ScMo$_2$Al$_4$ (space group I4/mmm, #139), neutral C interstitial (C$_{\mathrm{i}}$), vs. pure elements, 28 atoms/cell by AM05 (remark: doubtful: it includes the strain energy of another functional's geometry) → defect formation energy 1.29 eV
AlSCl, neutral Al vacancy in a sheet, 36-atom cell, from the pure elements by PBEsol → defect formation energy 6.31 eV